Simulation summary

Compound; Case; Functional; Remark; Result
aminated monoclinic HfO2(001) with 3.8 × 10¹⁴ cm⁻² bridging NH2 and 3.8 × 10¹⁴ cm⁻² bridging OH; reaction MoCl5 → MoCl4* + Cl*, in-plane cell area 1.06 nm², pressure of the gas 10 Pa; transition-state theory on r2SCAN+rVV10; "this method missed its lab check on sticking probabilities; a higher saddle may lie on the way; an unconfirmed saddle; the adsorbed molecule has a nearly broken bond; the saddle may be that of another motion; the slab has a lower form; with estimated vibrations"; "log10 of the prefactor of the reaction from the adsorbed state in s⁻¹ at 250 °C 13.7; log10 of the surface reaction rate constant relative to the adsorbed state, k in s⁻¹, T = 250 °C 12.6"
bare TiN(100); "reaction [C3H7O]* + MoO2Cl2 → Cl* + [C3H7O]MoO2Cl at a full inhibitor layer of isopropanol (bound by iPrOH → C3H7O* + ½ H2; 5.0 per nm²), 1.78 nm² cell, gas at 10 Pa"; transition-state theory on r2SCAN+rVV10; "not checked against measurements; from a constrained structure, not a true saddle; the products lie above the transition state; the top may be a constrained point on the way into the layer; with estimated vibrations"; decadic logarithm of the reaction probability per incident molecule at 400 °C -6.0